r2SCAN meta-GGA gives TiMoRu<sub>3</sub>Co<sub>3</sub> (P4mm) a calculated band gap of 0.00 eV.
r2SCAN meta-GGA gives BeCu<sub>2</sub>BrCl<sub>3</sub> (Cm) (-2.4% (010) biaxial strain) a calculated band gap of 2.56 eV.
HSEsol predicts that α-PbO2-type GeO2 (Pbcn) has a calculated band gap of 3.91 eV. Measurements on GeO2 (rutile, P42/mnm) find a band gap of 4.68 eV.
GAM predicts that In<sub>2</sub>Al<sub>2</sub>NSb<sub>3</sub> (P-4m2) has a calculated band gap of 0.00 eV.